With PET-OMat-S (machine-learned potential), we obtain for Ni₇Si₄ (space group P6̄m2) ((0001) plane strained biaxially by +1.5%) a strain-induced change in total energy of 6.554 meV atom⁻¹ and an average in-plane stress (tensile positive) of 5.976 GPa. With PBE+D3(BJ), we obtain for AuBr (aurous bromide) (space group P4₂/ncm) ((001) biaxial strain, ε∥ = +1.6%, ε⊥ = 0) a strain-induced change in total energy of 1.692 meV atom⁻¹ and an average in-plane stress (tensile positive) of 0.631 GPa. With PET-MAD-S 1.6 (machine-learned potential), we obtain for InGaP2 (space group P3m1) (+1.2% biaxial strain in the (0001) plane) a strain-induced change in total energy of 3.211 meV atom⁻¹ and an average in-plane stress (tensile positive) of 1.833 GPa. Calculations on defect chalcopyrite cadmium gallium sulfide (space group I4̄) (-1.5% strain applied along the [100] axis) with PBEsol yield a strain-induced change in total energy of 0.634 meV atom⁻¹ and a uniaxial stress σ (positive in tension) of -0.549 GPa.